[LAK on r2SCAN geometries] amorphous InGaZnO4, Zn atom (bonded to 4 O; 3.78 Å from the defect) at an O vacancy (charge 0; the missing O was bonded to 1 Ga and 3 Zn; nearest metals Zn at 1.7 Å, Zn at 1.8 Å, Ga at 1.8 Å, Zn at 2.6 Å and In at 3.4 Å) (remark: such values missed their lab check; a learned potential made the glass): nuclear quadrupole coupling constant C_Q of ⁶⁷Zn = 27.6 MHz